Computed values

Calculations on Pt₅La (P6/mmm) (cell and coordinates from the r²SCAN meta-GGA) with PBEsol yield a v_F (Fermi-surface average) of 5.10 ×10⁵ m/s. With HSE06, we obtain for GaPd₅P (P4/mmm) (cell and coordinates from the r²SCAN meta-GGA) (remark: the lattice has imaginary phonons at 295 K in one or more functionals) a v_F (Fermi-surface average) of 8.72 ×10⁵ m/s. With PBEsol, we obtain for TiAs2 (Pnnm) (r2SCAN structure, axes c < a < b) a v_F (Fermi-surface average) of 3.43 ×10⁵ m/s. With LAK, we obtain for AlTiAu₂ (Fm-3m) (cell and coordinates from the r²SCAN meta-GGA) (remark: the lattice has imaginary phonons at 295 K in one or more functionals) a v_F (Fermi-surface average) of 6.05 ×10⁵ m/s. With r2SCAN with spin–orbit coupling, we obtain for LaPdSb2 (P4/nmm) (r2SCAN structure) (remark: without dispersion, so weakly bound layers or chains may lie too far apart) a v_F (Fermi-surface average) of 4.82 ×10⁵ m/s. Calculations on Cu₂LaGe₂ (I4/mmm) (cell and coordinates from the r²SCAN meta-GGA) with LAK yield a v_F (Fermi-surface average) of 8.09 ×10⁵ m/s. With PBEsol, we obtain for LuNiGe3 (Cmmm) (r2SCAN structure, axes c < a < b) a v_F (Fermi-surface average) of 7.25 ×10⁵ m/s. Calculations on TaBe2 (Fd-3m) (r2SCAN structure) with PBEsol yield a v_F (Fermi-surface average) of 3.37 ×10⁵ m/s. Calculations on Zn₂CaGe₂ (I4/mmm) (cell and coordinates from the r²SCAN meta-GGA) with r2SCAN with spin–orbit coupling yield a v_F (Fermi-surface average) of 7.86 ×10⁵ m/s. With r2SCAN with spin–orbit coupling, we obtain for AuCu3-type Pt₃Lu (cell and coordinates from the r²SCAN meta-GGA) a v_F (Fermi-surface average) of 4.69 ×10⁵ m/s. Calculations on MoAs₂ (C2/m) (crystal structure from r²SCAN, cell edges b, c, a in order of increasing length) with r2SCAN with spin–orbit coupling yield a v_F (Fermi-surface average) of 4.24 ×10⁵ m/s. Calculations on CaPtGe (Pnma) (r2SCAN structure, axes b < a < c) with r²SCAN yield a v_F (Fermi-surface average) of 5.95 ×10⁵ m/s. With r2SCAN with spin–orbit coupling, we obtain for InNbS2 (P-6m2) (r2SCAN structure) a v_F (Fermi-surface average) of 5.22 ×10⁵ m/s. With r2SCAN with spin–orbit coupling, we obtain for Pd₃NaSi₂ (Imm2) (crystal structure from r2SCAN, cell edges c, a, b in order of increasing length) a v_F (Fermi-surface average) of 5.64 ×10⁵ m/s. Calculations on orthorhombic MoGe₂ (geometry optimized at the r²SCAN level, axis convention b < a < c) with r²SCAN yield a v_F (Fermi-surface average) of 3.47 ×10⁵ m/s. With HSE06, we obtain for InPt₂Ca₂ (C2/c) (crystal structure from r²SCAN, cell edges b, c, a in order of increasing length) a v_F (Fermi-surface average) of 6.21 ×10⁵ m/s.